First-principles data

DFT-LDA gives RbPbTlBr6 (P312, No. 149) a mean electron mass of 0.96 electron masses.

DFT-LDA predicts that InGaAl2P3Sb (Cm, No. 8) has a mean electron mass of 0.23 electron masses.

r2SCAN meta-GGA gives Ga2AlSb2As (Imm2, No. 44) (remark: doubtful) a mean electron mass of 0.21 electron masses.

GGA-PBEsol predicts that AlB2N2P (I-4m2, No. 119) has a mean electron mass of 0.33 electron masses.

r2SCAN meta-GGA gives CsAuH3 (I4/mmm, No. 139) (remark: doubtful) a mean electron mass of 0.41 electron masses.

GGA-PBEsol predicts that SrBi2S4 (Cmcm, No. 63) has a mean electron mass of 0.22 electron masses.

revTPSS predicts that Cs2Li2SnO4 (C2/m) has a mean electron mass of 0.41 electron masses.

GGA-PBEsol gives Pb2Cd2SSe3 (R3m, No. 160) a mean electron mass of 0.18 electron masses.